Computed values

Crystal  Symmetry  Case  experiment  Theory  Result
Ti3S4  P63/m  -  -  r2SCAN  computed band gap 0.0 eV
ReSnAs  C2/m  -  -  r2SCAN+rVV10  net moment 0.0 μB/atom
Pt2Ga2Sn  P-3m1  -  -  PBEsol  net moment 0.0 μB/atom
lithium tetrahydroborate  P212121  -  LiBH4 (Pnma): formation enthalpy -184 kJ/mol (298 K)  r2SCAN  energy of formation -0.4 eV/atom
Y2CI2  P-3m1  temperature: 300, bands: hse06, carriers: electrons, doping: 19  -  AMSET (r2SCAN's bands fitted to HSE06's, with spin-orbit coupling)  share of polar phonons in the pure crystal's scattering of electrons at 300 K 96 %; rate at which polar phonons scatter electrons in the pure crystal at 300 K 65.2 per ps; Seebeck coefficient with 10¹⁹ electrons per cm³ at 300 K by AMSET -306 μV/K
ScTaO2F4  Amm2  -  -  an optimally tuned hybrid with spin-orbit coupling  computed band gap 4.9 eV
ScHfP2  R-3m  -  -  phonons alone in r2SCAN, at 300 K  mean free path of electrons at 300 K in r2SCAN 7.8 nm
RhI2Cl  Cmc21  -  -  r2SCAN+rVV10  density 5.49 g/cm³; energy above competing phases 15 meV/atom; cohesive energy 3.05 eV/atom
NaInTe2  I-42d  -  -  r2SCAN+rVV10  net moment 0.0 μB/atom
cristobalite-like boron phosphate  -  -  -  the Wannier-Mott model (on r2SCAN's masses and permittivity)  binding energy of the exciton by the Wannier-Mott model 1.216 eV; radius of the exciton by the Wannier-Mott model 2.4 Å
BaMg2Sb2  I4/mmm  -  -  r2SCAN  net moment 0.0 μB/atom
Sr2GaSbO6  I4/m  -  -  HSE06  energy of formation -2.3 eV/atom